Calculated properties

When an N atom (in C2H7NSi; bonded to 2 C and Si; accepting an H bond from O) of the adsorbed product of the step O-SiH(NMe2)2* + H → O-SiH(NMe2)* + HNMe2 (earlier: SiH(NMe2)3 binds at O-H and loses NMe2 as HNMe2) on α-cristobalite SiO2(101) with 4.9 single silanols per nm² (coverage 0.61 per nm²) is calculated with r2SCAN ΔSCF on r2SCAN+rVV10 geometries (remark: not checked against measurements; the product may have lower forms), the shift in nitrogen 1s binding energy from that of nitrogen bonded to 2 C and Si in tris(dimethylamino)silane vapour is 1.04 eV, the initial-state contribution to the N 1s core-level shift relative to N bonded to 2 C and Si in gas-phase SiH(NMe2)3 is 1.69 eV and the final-state (screening) part of the N 1s shift (relative to N bonded to 2 C and Si in gaseous SiH(NMe2)3) is -0.65 eV. When an O atom (bonded to 1 In, 1 Ga and 1 Zn at 1.83 to 2.14 Å) in amorphous 1:2:1 indium-gallium-zinc oxide (pristine structure from quench run 3) is calculated with DFT-r2SCAN (remark: such values missed their lab check; a learned potential made the glass), the ¹⁷O quadrupole coupling C_Q (eQV_zz/h) is 4.78 MHz and the ηQ is 0.75. When a ligand-transfer intermediate in the gas-phase reaction MoO2Br2 + BH3 → MoH(O)2Br + BH2Br (spin multiplicity 1, containing both the breaking and the forming bonds) is calculated with ωB97X-D3(BJ), the distance between the B and Br atoms that become bonded in the reaction is 2.10 angstrom and the boron-bromine bond order from Mayer analysis for the bond that the reaction forms is 0.79. We ran ωB97M-V//ωB97X-D3(BJ) on the F⁻ + SbF3⁺ ion-pair channel of gas-phase SbF4 under electron impact (remark: not checked against measurements) and found that its thermochemical onset at 0 K is 10.30 eV. When the bound P–vacancy pair, with the vacancy on the Ti site, in titanium silicide (TiSi2) (No. 70) (P surrounded by 7 Si and 4 Ti, one Si transferred from the Si to the Ti sublattice, including the cost of creating the vacancy, P from PH3 decomposition with H2 evolution, removed Ti relative to the pure element) is calculated with RPBE on rescaled r2SCAN geometries (remark: not checked against measurements), the solution energy E_sol excluding zero-point energy is 4.04 eV and the solution energy including r2SCAN zero-point energy is 3.86 eV. When a Si dangling bond (backed by two Si and one Ge) with added F near the interface of HfO2/SiO2 on Si0.5Ge0.5(001) strained to Si (depth 0.6 Å in Si0.5Ge0.5 from interface 1, upper Si0.5Ge0.5(001)/SiO2 interface) is calculated with DFT-r2SCAN (remark: one site in one model; shallow levels aren't counted; a lower structure may be missing), the stable charge state across the Si0.5Ge0.5 band gap is 0.00 e. We ran ωB97M-V/SMD//B3LYP-D4 with no outer waters on aqueous [TiO(C4H6O6)(H2O)4]²⁺ (distorted octahedral, singlet, ligand bound by 1 carboxyl O, protonated at alcohol O ×2 and carboxyl O ×2; ligand, in any protonation state: L-tartrate) and found that its IAO charge on Ti is 1.45 e, its intrinsic atomic orbital charge on the L-tartrate ligand is 0.29 e, its q_IAO(O_oxo) is -0.54 e, its mean q_IAO per H₂O ligand is 0.20 e and its maximum hydrogen IAO charge is 0.456 e. We ran RPBE on rescaled PBEsol geometries on cleavage along a (0001) plane doped with Cd at Co sites in Co (No. 194) (cadmium sheet concentration 4.78/nm², equivalent to 1 in every 4 primitive planar cells, neutral supercell, split at an interlayer distance of 1.98 Å) (remark: the same calculation in PBEsol missed its lab check) and found that its E_seg per Cd atom (bulk → relaxed cleavage surface, negative values weaken cohesion) is -2.08 eV and its relative change in relaxed work of separation with respect to the pure crystal is -40.0 %. When gaseous GeH2F2 (name: difluorogermane) is calculated with ωB97M-V//ωB97X-D3(BJ), the H 1s character of the orbital vacated on vertical ionization is 48 %, the F 2p character of the orbital vacated on vertical ionization is 35 %, the Ge 4p character of the orbital vacated on vertical ionization is 14 % and the √⟨r²⟩ of the orbital emptied upon vertical ionization is 1.7 angstrom. When gaseous SbCl2(NCO) (name: dichloro(isocyanato)antimony) is calculated with ωB97M-V//ωB97X-D3(BJ) (remark: not checked against measurements), the vertical ionization potential is 10.88 eV, the IP_ad is 10.23 eV, the vertical electron affinity EA_v is 0.46 eV, the EA (adiabatic) is 1.96 eV and the vertical photodetachment energy of the anion is 3.71 eV. When an In atom (bonded to 6 O; 3.76 Å from the defect) at an O vacancy holding one H (charge +1; as H on metal; the missing O was bonded to 1 In, 1 Ga and 1 Zn; nearest metals Ga at 1.8 Å, Zn at 2.0 Å, In at 2.5 Å, Zn at 3.3 Å and In at 3.8 Å) in amorphous 5:1:6 indium-gallium-zinc oxide is calculated with DFT-r2SCAN (remark: such values missed their lab check, which had only other elements; a learned potential made the glass; the sign means little, as η is near 1), the C_Q (e²qQ/h) of ¹¹⁵In is 181 MHz and the ηQ is 0.92. We ran PBEsol ΔSCF on r2SCAN+rVV10 geometries on an O atom (in CO; bonded to C) of reacted CoCp(CO)2 (split into C6H5CoO (on W) and CO (on W)) on bare W(110) (coverage 0.88 per nm²) (remark: not checked against measurements; other products may be lower) and found that its core-level O 1s binding-energy shift (relative to O bonded to C in gaseous CoCp(CO)2, after adding the adsorbate-free surface's work function) is -2.97 eV. We ran PBE0-D3(BJ)//ωB97X-D3(BJ) on the reaction InH2(OH2)(g) + e⁻ → InH(OH2)⁺(g) + H(g) + 2e⁻ (remark: not checked against measurements) and found that its thermochemical onset at 0 K is 8.62 eV. We ran DFT-HSE06 on interstitial Ni in rhombohedral MoS2 (remark: a lower state may be missing; a further charge may be stable; this method missed its lab check) and found that its highest stable charge state is 1 e and its lower limit of the stable charge states is 0.00 e. When the gas-phase dissociative ionization e⁻ + InMe2(iPr) → InMe2 + iPr⁺ + 2 e⁻ is calculated with ωB97M-V//ωB97X-D3(BJ) (remark: not checked against measurements), the thermochemical onset at 0 K is 9.53 eV. When gaseous Co(C2H4)2 (name: bis(ethylene)cobalt) is calculated with B2GP-PLYP-D3(BJ)//ωB97X-D3(BJ) (remark: not checked against measurements; spin-contaminated), the EA (adiabatic) is 0.74 eV and the vertical photodetachment energy of the anion is 0.90 eV.